First-principles data

DFT-LDA predicts that B2 NiSi (space group Pm-3m) has a density of states within about 0.2 eV of the Fermi level of 0.267 states/eV per atom and a mean Fermi velocity of 7.119 10⁵ m/s.
DFT (PBEsol) gives yttrium platinum bismuth (space group P4₂/mmc) a density of states within about 0.2 eV of the Fermi level of 0.524 states/eV per atom.
DFT (PBE) gives the tungsten chromium oxide W₃CrO₁₂ (space group Pmm2) a volume of 14.0 Å³ per atom.
PET-MAD-S 1.6 (machine-learned potential) predicts that In₂B₅AlN₈ (space group P3m1) has a lowest optical phonon at the zone centre (negative if imaginary) of 53.89 cm⁻¹.
DFT (PBE) gives Mn2SeSO8 (space group Amm2) (+1% biaxial strain in the (001) plane) a volume of 13.3 Å³ per atom.
PBE+D4 predicts that the indium gallium aluminum nitride In₆GaAlN₈ (space group P3m1) (-3% [0001] uniaxial strain) has a hole mass (harmonic mean over directions) of 0.190 m_e.
PBE+D3(BJ) gives Ba2OI2 (space group Cmmm) (remark: doubtful: it includes the strain energy of another functional's geometry) an energy of formation of -2.24 eV per atom.
DFT-LDA gives ordered AlP₀.₂₅As₀.₇₅ (space group R3m) (biaxial ε∥ = -1.5%, (0001) plane) an energy relative to the unstrained cell of 5.203 meV/atom and a mean in-plane stress, positive in tension of -2.667 GPa.
DFT (PBEsol) predicts that YInH6O6 (space group P-6) has a static permittivity of 13.5.
SevenNet-0 (machine-learned potential) predicts that the strontium titanium niobium oxide Sr₂TiNbO₆ (space group P4/mmm) has a bulk modulus of 165 GPa.
PET-OMat-S+D3(BJ) (machine-learned potential) gives the hafnium tin sulfide HfSnS₄ (space group P3m1) a shear modulus (Hill average) of 20.85 GPa, a Young's modulus (Hill average) of 52.75 GPa, an elastic constant C11 of 137.6 GPa, an elastic constant C12 of 36.47 GPa, an elastic constant C13 of 9.40 GPa and an elastic constant C33 of 34.12 GPa.
PET-OMat-S (machine-learned potential) gives intermetallic Ce₄AuPdCu₂ (space group Pmmm) an energy of formation of -0.30 eV per atom.
DFT (PBE) predicts that intermetallic MnFe₆Pt (space group P4/mmm) has a density of states within about 0.2 eV of the Fermi level of 0.920 states/eV per atom, a spin polarisation near the Fermi level of 18.59 % and a largest spin moment on one atom of 2.564 μB.
DFT (PBE) predicts that sederholmite (nickel(II) selenide) has a density of states within about 0.4 eV of the Fermi level of 0.679 states/eV per atom.
DFT (PBE) gives intermetallic Mo₆IrPt (space group Pm-3) an energy of formation of -0.10 eV per atom.
DFT (PBEsol) predicts that the lithium scandium tantalum sulfide LiScTaS₄ (space group P2/m) has a density of states within about 0.2 eV of the Fermi level of 0.277 states/eV per atom.
HSE06@PBE gives Al₃InP₂As₂ (space group Fmm2) a calculated band gap of 1.94 eV.
optB88-vdW predicts that ordered In₂S₁.₅Te₁.₅ (space group C2/m) has a volume of 28.9 Å³ per atom.
DFT (PBEsol) gives the lead iron niobium oxide Pb₂FeNbO₆ (space group P4/mmm) (-0.8% [001] uniaxial strain) a lattice constant a of 3.959 Å, a lattice constant c of 7.856 Å, a density of 8.886 g/cm³, a mean distance to the nearest neighbour of 2.101 Å, a shortest distance from O to its first shell of neighbours of 1.961 Å and a longest distance from O to its first shell of neighbours of 1.980 Å. As measured, unstrained PbNb0.5Fe0.5O3 (alloy, rhombohedral perovskite, R3m) has a density of 8.47 g/cm³ (ceramic, 298 K, X-ray density, X-ray diffraction).
PBE+D3(BJ) gives Al2AsN (space group P4/mmm) (-1.5% uniaxial strain along [100]) (remark: without LO-TO splitting) a top optical phonon of 484 cm⁻¹.
r2SCAN+rVV10 gives Al₂NP (space group P-6m2) a mean electron mass of 0.18 electron masses.
MACE-MPA-0 (machine-learned potential) predicts that LuYO3 (space group P3m1) has a bulk modulus of 155 GPa.
SevenNet-0 (machine-learned potential) predicts that intermetallic Ni₃Cu₃Sn₂ (space group Pmm2) (+1.2% [001] uniaxial strain) has a volume of 13.5 Å³ per atom.
DFT (PBEsol) predicts that InAlSb2 (space group P-4m2) (remark: without LO-TO splitting) has a top optical phonon of 309 cm⁻¹.